{"compound": "gas-phase dissociative electron attachment e⁻ + Mo(NtBu)2Me → Mo(NtBu)2 + CH3⁻", "method": "r²SCAN-D4//ωB97X-D3(BJ)", "remark": "not checked against measurements; a ground state's spin is unsure", "minimum energy thermochemically required for the reaction at 0 K [eV]": 2.94}
{"compound": "the gas-phase dissociative ionization e⁻ + AsCl2(NHMe) → AsCl(NHMe)⁺ + Cl + 2 e⁻", "method": "r²SCAN-D4//ωB97X-D3(BJ)", "remark": "not checked against measurements", "minimum energy thermochemically required for the reaction at 0 K [eV]": 10.39}
{"compound": "the gas-phase dissociative electron attachment e⁻ + AlMe(Me-amd) → AlMe + Me-amd⁻", "system": "Me-amd: N,N'-dimethylacetamidinato", "method": "r²SCAN-D4//ωB97X-D3(BJ)", "remark": "not checked against measurements", "minimum energy thermochemically required for the reaction at 0 K [eV]": 1.96}
{"compound": "gas-phase dissociative electron attachment e⁻ + Nb(NtBu)F2 → NbF2⁻ + NtBu", "method": "r²SCAN-D4//ωB97X-D3(BJ)", "remark": "not checked against measurements", "minimum energy thermochemically required for the reaction at 0 K [eV]": 4.40}
{"compound": "the gas-phase dissociative ionization e⁻ + NbO(OH)2 → NbO(OH)⁺ + OH + 2 e⁻", "method": "r²SCAN-D4//ωB97X-D3(BJ)", "remark": "not checked against measurements", "minimum energy thermochemically required for the reaction at 0 K [eV]": 12.59}
{"compound": "reaction TiF4(PH3)(g) + e⁻ → TiF3(PH3)⁺(g) + F(g) + 2e⁻", "method": "B2GP-PLYP-D3(BJ)//ωB97X-D3(BJ)", "remark": "not checked against measurements", "minimum energy thermochemically required for the reaction at 0 K [eV]": 12.73}
{"compound": "SeO(g) + e⁻ → Se⁻(g) + O(g)", "method": "ωB97M-V//ωB97X-D3(BJ)", "remark": "not checked against measurements", "minimum energy thermochemically required for the reaction at 0 K [eV]": 2.29}
{"compound": "gas-phase dissociative electron attachment e⁻ + Si(NMe2)3(OMe) → Si(NMe2)3⁻ + OCH3", "method": "B2GP-PLYP-D3(BJ)//ωB97X-D3(BJ)", "remark": "not checked against measurements", "minimum energy thermochemically required for the reaction at 0 K [eV]": 4.25}
{"compound": "gas-phase dissociative ionization e⁻ + Ta(NtBu)(NEt2)2 → Ta(NtBu)(NEt2) + NEt2⁺ (rearranged) + 2 e⁻", "method": "B2GP-PLYP-D3(BJ)//ωB97X-D3(BJ)", "remark": "not checked against measurements", "minimum energy thermochemically required for the reaction at 0 K [eV]": 9.06}
{"compound": "reaction CF2Br2(g) + e⁻ → CF2Br⁺(g) + Br(g) + 2e⁻", "method": "ωB97M-V//ωB97X-D3(BJ)", "minimum energy thermochemically required for the reaction at 0 K [eV]": 10.97}
{"compound": "reaction SnHF(g) + e⁻ → SnF⁺(g) + H(g) + 2e⁻", "method": "B2GP-PLYP-D3(BJ)//ωB97X-D3(BJ)", "remark": "not checked against measurements", "minimum energy thermochemically required for the reaction at 0 K [eV]": 9.67}
{"compound": "reaction FSO3H(g) + e⁻ → HOSFO(g) + O⁻(g)", "system": "parent molecule: fluorosulfonic acid", "method": "ωB97M-V//ωB97X-D3(BJ)", "remark": "not checked against measurements", "minimum energy thermochemically required for the reaction at 0 K [eV]": 2.79}
{"compound": "Br⁻ + CHFBr⁺ ion-pair channel of gas-phase CHFBr2 under electron impact", "method": "CCSD(T)//ωB97X-D3(BJ)", "remark": "not checked against measurements", "minimum energy thermochemically required for the reaction at 0 K [eV]": 7.78}
{"compound": "the gas-phase dissociative electron attachment e⁻ + MoF5(NHMe) → MoF5⁻ + NHMe", "method": "ωB97M-V//ωB97X-D3(BJ)", "remark": "not checked against measurements; far from the other functionals", "minimum energy thermochemically required for the reaction at 0 K [eV]": -1.37}
{"compound": "the gas-phase dissociative ionization e⁻ + Ta(allyl)Cl4 → TaCl4 + allyl⁺ + 2 e⁻", "method": "r²SCAN-D4//ωB97X-D3(BJ)", "remark": "not checked against measurements", "minimum energy thermochemically required for the reaction at 0 K [eV]": 10.04}
{"compound": "reaction CoH(CO)2(g) + e⁻ → Co(CO)2⁺(g) + H(g) + 2e⁻", "method": "CCSD(T)//ωB97X-D3(BJ)", "remark": "not checked against measurements", "minimum energy thermochemically required for the reaction at 0 K [eV]": 9.14}